DFT results

| formula | symmetry | functional | effective electron mass at 4° to the a direction [mₑ] | effective electron mass at 4° to the b* axis [mₑ] |
|---|---|---|---|---|
| Mn3Cr3V2O16 | P1 | r2SCAN+U | 5.8 | 17 |